| Compound | Symmetry | System | Method | Remark | Result |
|---|---|---|---|---|---|
| Cd3Hg2ZnS6 | P3m1 | neutral Cd vacancy (site 2 of 3), 48-atom cell, from the pure elements | AM05 | doubtful: it includes the strain energy of another functional's geometry | formation energy 3.59 eV |
| GdZn2Al2 | Fmmm | - | DFT-PBEsol | - | calculated bandgap 0.00 eV |
| RbTlC2O6 | R-3 | neutral interstitial thallium, cell size N_atoms = 30 | r2SCAN+D4 | doubtful | calculated largest eigenvalue gap in the neighborhood of the Fermi level 1.230 eV |
| PdHg | P2_13 | (0 0 1) face, d_slab = 10.4 Å | HSEsol+SOC | - | WF 4.72 eV |
| Cu2Co2TiSnSe8 | C2/m | - | DFT-HSE06 | - | volume per atom 20.2 Å³/atom |
| TiMo8 | I4/mmm | - | DFT-r2SCAN | - | density of electronic states g(E) within roughly 0.4 eV on either side of the Fermi level 0.541 states/eV per atom |
| La2Pt2Si3Ge | Amm2 | - | BEEF-vdW | - | density of electronic states g(E) within roughly 0.4 eV on either side of the Fermi level 0.375 states/eV per atom |
| La2Ga2Sn | P4/mbm | - | BEEF-vdW | - | density of electronic states g(E) within roughly 0.4 eV on either side of the Fermi level 0.641 states/eV per atom |
| HfVSe4 | P2_1/m | - | r2SCAN+D3(BJ) | - | lattice constant a 8.678 Å; unit-cell edge length b 3.580 Å; cell length c 8.806 Å; crystallographic density Dx 6.620 g/cm³; average nearest-neighbor distance 2.543 Å; interaxial angle β in the conventional cell 90.26 deg |
| Rh3Cu | R-3m | - | DFT-PBEsol | - | calculated bandgap 0.00 eV |
| RhPt8Al2 | C2/m | (0 0 1) face, d_slab = 17.7 Å | WC | - | density of electronic states g(E) within roughly 0.2 eV on either side of the Fermi level 0.873 states/eV per atom |
| RhMnNi2Se8 | C2/m | - | DFT-r2SCAN | not the ground state; doubtful: it includes the strain energy of another functional's geometry | E_form -0.43 eV atom⁻¹ |
| Pb2CdSeTe2 | Imm2 | (0 1 0) face, d_slab = 12.4 Å | PET-OMat-S (machine-learned potential) | - | E_surf 0.07 J/m^2 |
| LaGa3Al | I4mm | (1 0 0) face, d_slab = 4.5 Å | HSEsol | doubtful: it includes the strain energy of another functional's geometry | E_surf 0.94 J/m^2 |
| Cu3Au-type MnNi3 | - | chromium replacing nickel, 1-in-24 replacement | DFT-r2SCAN | - | substitution energy E_sub 1.32 eV |
| LaPdCuGa | R3m | (11-20) face, d_slab = 8.7 Å | HSE12s | - | calculated bandgap 0.00 eV |
| Cd4SiGe3P4As4 | P1 | - | SevenNet-l3i5 (machine-learned potential) | - | E_form -0.12 eV atom⁻¹ |
| GaAl2N3 | - | (010) surface slab, roughly 14 Å in thickness, a {110} face of the cubic parent, outermost aluminum substituted with indium | DFT-HSE06 | - | EA 3.27 eV |
| anti-ReO3 copper nitride | - | niobium replacing copper, 1-in-24 replacement | DFT-r2SCAN | - | lattice constant a 3.781 Å; average distance from the dopant site to its 2 nearest neighbors 2.035 Å; ΔV_atom/V_atom -0.712 % |
| RuPS | P2_1/c | - | DFT-PBEsol | - | calculated bandgap 0.66 eV |
| nickel dioxide (NiO2) | P6_3mc | - | HSE06+D3 | - | volume per atom 10.0 Å³/atom |
| MgHfAs2 | R3m | (11-20) surface, 5.7 Å film | r2SCAN+SOC | doubtful: the gap is so narrow that the bands may be crossed or inverted | calculated minimum vertical band gap 0.202 eV |
| Al3InGa2Te6 | Cm | - | PET-OMat-S (machine-learned potential) | - | Hill shear modulus 16.16 GPa; aggregate Young's modulus Y (VRH) 37.91 GPa; highest zone-center phonon frequency of the computed cell 246.9 cm⁻¹; E_mix (ref. In2GaTe3 and Al2GaTe3, both C2/m) -5.432 meV atom⁻¹; polycrystalline Poisson's ratio ν (Hill average) 0.173; polycrystalline longitudinal elastic wave velocity vl 2.679 km/s |
| TiNb5Mo6 | Immm | (001) surface, 20.3 Å film | HISS | - | density of electronic states g(E) within roughly 0.2 eV on either side of the Fermi level 0.735 states/eV per atom |